Simulation summary

Crystal, Space group, System, Method, Remark, Result
GaAs (gallium monoarsenide), F-43m, "substitutional Cr on the Ga site at the As core of the Lomer edge dislocation, Burgers vector 1/2⟨110⟩, line along ⟨110⟩, glide plane (001), core structure: 5/7 ring, one defect per 16.0 Å of line", r2SCAN, "this method missed its lab check in Si; may be much too strong, as the cell's other dislocations add to the shear; the crystal between the cell's cores is strongly sheared", "dislocation binding energy of the defect with charge 0, positive if attractive 0.60 eV"
CdTe (cadmium(II) telluride), F-43m, "Cu_i at the Cd core of the interstitial Frank partial dislocation, (111) stacking fault bounded by a 1/3⟨111⟩ partial running along ⟨110⟩, minimum-energy core found, linear defect density 1 per 18.5 Å", r2SCAN, "this method missed its lab check in Si; includes the potential of a charged line, which depends on the cell", "defect–dislocation interaction energy, attraction counted as positive, Fermi energy 0.67 eV above the valence band edge 0.72 eV; defect–dislocation interaction energy, attraction counted as positive, Fermi energy 1.15 eV above the valence band edge 0.72 eV"
Ta (elemental tantalum), Im-3m, "F_i at the 71° mixed 1/2⟨111⟩ dislocation, 1/2⟨111⟩(110) slip system, dislocation line along ⟨111⟩, one defect every 8.5 Å along the dislocation", r2SCAN on PBEsol geometries, this method missed its lab check, "defect–dislocation interaction energy, with attraction counted as positive 0.71 eV"
GaSb, F-43m, "C on Sb's site at the Ga core of the 30° Shockley partial, Burgers vector 1/6⟨112⟩, line along ⟨110⟩, glide plane (111), core structure: glide set, with its core atoms paired along the line, one defect per 17.3 Å of line", HSE06 on r2SCAN geometries, "the same calculation in r2SCAN missed its lab check in Si; includes the potential of a charged line, which depends on the cell; an electronic state is unsure", "dislocation binding energy of the defect with charge -1, positive if attractive 0.30 eV"
ZnS (zinc monosulfide), F-43m, "S_Zn at the S core of the 30° Shockley partial dislocation, Burgers vector 1/6⟨112⟩, line along ⟨110⟩, glide plane (111), core structure: glide set, unreconstructed, one defect per 15.2 Å of line", r2SCAN, "this method missed its lab check in Si; the clean core has a lower form, which was corrected for; the core shifts or is rebuilt, so it depends on the defects' spacing", "defect–dislocation interaction energy, attraction counted as positive, Fermi energy 0.99 eV above the valence band edge 1.34 eV; defect–dislocation interaction energy, attraction counted as positive, Fermi energy 2.47 eV above the valence band edge 0.34 eV"
Si (elemental silicon), Fd-3m, "Ga_Si at the 60° perfect dislocation, Burgers vector 1/2⟨110⟩, line along ⟨110⟩, glide plane (111), core structure: glide set, with a 5/7 ring and its core atoms paired along the line, one defect per 15.4 Å of line", r2SCAN, this method missed its lab check; the clean dislocation would itself be charged, "dislocation binding energy of the defect with charge -1, positive if attractive 0.61 eV"
C (carbon), Fd-3m, "N_C at a Lomer edge dislocation, Burgers vector 1/2⟨110⟩, line along ⟨110⟩, glide plane (001), core structure: 5/7 ring, one defect per 10.1 Å of line", HSE06 on r2SCAN geometries, "the same calculation in r2SCAN missed its lab check in Si; may be much too strong, as the cell's other dislocations add to the shear; the crystal between the cell's cores is strongly sheared", "defect–dislocation interaction energy, attraction counted as positive, Fermi energy 0.03 eV above the valence band edge 0.93 eV; defect–dislocation interaction energy, attraction counted as positive, Fermi energy 4.49 eV above the valence band edge 3.73 eV"
Nb (columbium), Im-3m, "Co solute substituting for Nb at the screw dislocation with Burgers vector 1/2⟨111⟩, dislocation with b = 1/2⟨111⟩ lying along ⟨111⟩, defect–image distance 8.5 Å along the line", PBEsol, "the same calculation in r2SCAN missed its lab check in other metals; only the best place tried, as it's hardly bound or is repelled", "defect–dislocation interaction energy, with attraction counted as positive -0.04 eV"
InP (indium monophosphide), F-43m, "Al substituting for In at the P core of a 30° Shockley partial, Burgers vector 1/6⟨112⟩, line along ⟨110⟩, glide plane (111), core structure: glide set, with its core atoms paired along the line, one defect per 16.7 Å of line", r2SCAN, this method missed its lab check in Si, "dislocation binding energy of the defect with charge 0, positive if attractive 0.15 eV"
BAs (boron monoarsenide), F-43m, "substitutional O on the As site at the As-core 90° Shockley partial, Burgers vector 1/6⟨112⟩, line along ⟨110⟩, glide plane (111), core structure: glide set, with the double-period reconstruction, one defect per 13.5 Å of line", r2SCAN, "this method missed its lab check in Si; includes the potential of a charged line, which depends on the cell", "dislocation binding energy of the defect with charge -1, positive if attractive 3.58 eV"
AlN (aluminium nitride), P63mc, "yttrium on the aluminum sublattice at a threading screw dislocation with b = [0001], [0001] Burgers vector, [0001] line, energetically preferred core among those found, defect–defect distance along the line 10.0 Å", HSE06 on r2SCAN geometries, the same calculation in r2SCAN missed its lab check in Si, "dislocation binding energy of the defect with charge 0, positive if attractive 4.06 eV"
GaP, F-43m, "In on Ga's site at the Ga core of the Lomer edge dislocation, Burgers vector 1/2⟨110⟩, line along ⟨110⟩, glide plane (001), core structure: 5/7 ring, one defect per 15.4 Å of line", HSE06 on r2SCAN geometries, the same calculation in r2SCAN missed its lab check in Si; the crystal between the cell's cores is strongly sheared, "dislocation binding energy of the defect with charge 0, positive if attractive 0.51 eV"
Ge (germanium), Fd-3m, "S substituting for Ge at an undissociated screw dislocation, Burgers vector 1/2⟨110⟩, line along ⟨110⟩, core structure: glide set, reconstructed with a double period, one defect per 16.1 Å of line", r2SCAN, "this method missed its lab check in Si; the clean core has a lower form, which was corrected for", "dislocation binding energy of the defect with charge 0, positive if attractive 1.69 eV"
SiC (carborundum), P63mc, "substitutional Mg on the Si site at the C core of the vacancy Frank partial, 4H polytype, b = 1/4[0001], ξ along ⟨11-20⟩, faulted (0001) plane, lowest-energy core among those searched, 12.3 Å line length per defect", r2SCAN, "this method missed its lab check in Si; the clean core has a lower form, which was corrected for; the core shifts or is rebuilt, so it depends on the defects' spacing", "defect–dislocation interaction energy, attraction counted as positive, Fermi energy 0.57 eV above the valence band edge 3.78 eV; defect–dislocation interaction energy, attraction counted as positive, Fermi energy 1.74 eV above the valence band edge 1.99 eV"
AlSb (aluminium antimonide), F-43m, "V_Sb defect at the 30° Shockley partial with Sb core, Burgers vector 1/6⟨112⟩, line along ⟨110⟩, glide plane (111), core structure: glide set, with its core atoms paired along the line, one defect per 17.5 Å of line", r2SCAN, "this method missed its lab check in Si; includes the potential of a charged line, which depends on the cell", "dislocation binding energy of the defect with charge -1, positive if attractive 1.80 eV; dislocation binding energy of the defect with charge +1, positive if attractive 1.15 eV"
W (wolfram), Im-3m, "Rh_W at the 71° mixed 1/2⟨111⟩ dislocation, 1/2⟨111⟩(110) slip system, dislocation line along ⟨111⟩, one defect every 8.2 Å along the dislocation", PBEsol, the same calculation in r2SCAN missed its lab check, "defect–dislocation interaction energy, with attraction counted as positive 1.28 eV"
Zr (zirconium), P63/mmc, "O interstitial at a prismatic ⟨a⟩ edge dislocation, dislocation with 1/3⟨11-20⟩ Burgers vector on the (1-100) slip plane, line sense along [0001], supercell length 10.2 Å per defect along the line", RPBE on PBEsol geometries, the same calculation in r2SCAN missed its lab check in other metals, "defect–dislocation interaction energy, with attraction counted as positive 0.08 eV"
GaN (gallium mononitride), P63mc, "Ti replacing Ga at an edge-type threading dislocation with an a-type Burgers vector, Burgers vector 1/3⟨11-20⟩, line along [0001], glide plane (1-100), core structure: 8 ring, one defect per 10.4 Å of line", HSE06 on r2SCAN geometries, "the same calculation in r2SCAN missed its lab check in Si; the clean core has a lower form, which was corrected for; the core shifts or is rebuilt, so it depends on the defects' spacing", "defect–dislocation interaction energy, attraction counted as positive, Fermi energy 0.65 eV above the valence band edge 0.89 eV; defect–dislocation interaction energy, attraction counted as positive, Fermi energy 2.84 eV above the valence band edge 1.83 eV"